Calculated properties

1. gaseous Al(MeCp)Me, name: methyl(methylcyclopentadienyl)aluminium: ωB97M-V//ωB97X-D3(BJ) Al 3s share of the extra electron's orbital in the rearranged anion 44 %, Al 3p share of the extra electron's orbital in the rearranged anion 29 %, C 2p share of the extra electron's orbital in the rearranged anion 16 %, share of the extra electron's orbital in the rearranged anion that lies outside the free atoms' occupied shells 5 %, root-mean-square radius of the extra electron's orbital in the rearranged anion 2.1 Å